Calculated properties

According to r2SCAN+rVV10, a freestanding (011)-oriented HfO2 thin film 8 cation layers thick, cut from the ferroelectric orthorhombic Pca2_1 phase (polar along c, each face carrying 1 NH3 per 37 Å² surface cell) (remark: not checked against measurements; it may have no barrier to the lower form; sensitive to the arrangement of H; only metastable; the k-mesh can miss a band edge) has an electron affinity χ of the positively poled surface, referenced to the bulk conduction band minimum of 0.45 eV and a χ (bulk CBM, P⁻ surface) of 2.86 eV. At the one-shot HSE06 on r2SCAN+rVV10 orbitals and geometries level, an isolated slab with 8 metal-atom layers built from bulk P21/c ZrO2 in the (110) orientation (3 HCl adsorbed on each surface per 39 Å² cell) (remark: not checked against measurements; sensitive to the arrangement of H; the k-mesh can miss a band edge) shows an E_ea relative to the bulk conduction-band edge (mean of both sides) of 4.26 eV. According to HSE06 on r2SCAN+rVV10 geometries, a freestanding (101)-oriented Hf0.5Zr0.5O2 thin film 8 cation layers thick, cut from the ferroelectric orthorhombic Pca2_1 phase (polar axis c, Hf and Zr in alternate planes, at +3% biaxial strain, with 1 × (OH⁻ added on the positive face and H⁺ added on the negative face) per 39 Å² cell) (remark: not checked against measurements; sensitive to the arrangement of H; the k-mesh can miss a band edge) has an electron affinity χ of the positively poled surface, referenced to the bulk conduction band minimum of 2.74 eV and a χ (bulk CBM, P⁻ surface) of 0.86 eV.